Computed values

a T-phase (P42/nmc) HfO$_2$ (101) film with 6 layers of metal ions and vacuum on both sides (indexed on a 3.6 × 3.6 × 5.2 Å cell, bare, doped with 1 Al for Hf and 1 interstitial H per 45 Å² cell, dopants in the outermost cation layer) was studied in LDA on r²SCAN+rVV10 geometries (remark: not checked against measurements; includes the doped film's leaving its phase), where its solution energy (taking up corundum and H2O and giving off monoclinic HfO2) equals -0.729 eV per Al and its change on doping in the vacuum-level step (face near the dopants minus far face) equals -2.57 eV.

Within one-shot HSE06 on r²SCAN+rVV10 orbitals and geometries, a free-standing ZrO$_2$ slab (parent phase: monoclinic P21/c, orientation: (-111), cation layers: 6) (bare, doped with 1 Al for Zr and 1 interstitial H per 44 Å² cell, dopants in the outermost cation layer) (remark: not checked against measurements) is found to have a solution energy (taking up corundum and H2O and giving off monoclinic ZrO2) of -0.065 eV per Al.